Calculated properties

crystal	case	functional	remark	result
MFM capacitor at V = 0 (film: Pca21 ZrO2 (001), both electrodes: TaC (111) with Ta termination)	tFE = 8 cation layers, B1-TaC strained to the FE lattice, abrupt monodomain model, P vs. cubic fluorite	LDA on r2SCAN+rVV10 geometries	the same calculation in HSE06 missed its lab check	electron SBH at the interface on the tail side of the polarization vector 0.72 eV; electron Schottky barrier height with polarization pointing toward the interface 1.25 eV; EF − EV at the interface that the polarisation points away from 3.10 eV; hole Schottky barrier height with polarization pointing toward the interface 2.58 eV
initial complex of NbCl5 with Al(C2H5)3 on the gas-phase ligand-exchange pathway to Nb(C2H5)Cl4 + Al(C2H5)2Cl	singlet spin state	ωB97X-D3(BJ)	-	aluminum–chlorine distance for the bond that the reaction forms 2.54 Å; Mayer bond order of the new Al–Cl bond made by the reaction 0.34